VW$_{2}$S$_{6}$ (space group Cm, #8) was studied in MACE-MPA-0 (machine-learned potential) (remark: doubtful: it includes the strain energy of another functional's geometry), where its formation energy equals -0.82 eV per atom.
Within r²SCAN, TlInSn$_{2}$Bi$_{2}$ (space group Cm, #8) (remark: doubtful: it includes the strain energy of another functional's geometry) is found to have a formation energy of 0.16 eV per atom.
Ti$_{4}$AlC$_{2}$S (space group P$\bar{6}$m2, #187) was studied in AM05 (remark: doubtful: it includes the strain energy of another functional's geometry), where its formation energy equals -1.06 eV per atom.
Zr3PtS8 (space group P-3m1) was studied in rev-vdW-DF2, where its formation energy equals -1.40 eV per atom.
Within GGA-PBEsol, Ag$_{4}$SeF$_{2}$ (space group P2$_{1}$/m, #11) is found to have a formation energy of -0.53 eV per atom.
TiMoSi2C4 (space group P3m1) was studied in LDA (remark: doubtful: it includes the strain energy of another functional's geometry), where its formation energy equals 0.14 eV per atom.
Within r²SCAN, CuCd2GaS4 (space group I-42m) is found to have a formation energy of -0.73 eV per atom.
MoReS4 (space group P-3m1) was studied in r²SCAN+D3(BJ), where its formation energy equals -0.72 eV per atom.
ScInAl$_{2}$N$_{4}$ (space group Cmmm, #65) was studied in r²SCAN, where its formation energy equals -1.03 eV per atom.
Within MACE-MPA-0 (machine-learned potential), Pt$_{2}$SnSi (space group P2$_{1}$/m, #11) is found to have a formation energy of -0.60 eV per atom.
Within BEEF-vdW, Ti$_{3}$Si (space group Cmcm, #63) (remark: doubtful: it includes the strain energy of another functional's geometry) is found to have a formation energy of -0.47 eV per atom.
In experiments on Mn3Si (Fm-3m), the formation enthalpy is -114 kJ/mol (298 K). Within SCAN+rVV10, Mn$_{3}$Si (space group P6$_{3}$/mmc, #194) (remark: not the ground state; doubtful: it includes the strain energy of another functional's geometry) is found to have a formation energy of -0.14 eV per atom.
Within PET-OMat-S (machine-learned potential), V$_{2}$WRe$_{2}$ (space group R$\bar{3}$m, #166) is found to have a formation energy of -0.23 eV per atom.
Within SevenNet-0 (machine-learned potential), PtLi$_{5}$ (space group C2/m, #12) is found to have a formation energy of -0.29 eV per atom.
Within RPA@r²SCAN, ZrTe (space group F$\bar{4}$3m, #216) is found to have a formation energy of -0.13 eV per atom.
Within HSE06+D3(BJ), Ta2SnS2Se4 (space group P3m1) (remark: doubtful: it includes the strain energy of another functional's geometry) is found to have a formation energy of -0.67 eV per atom.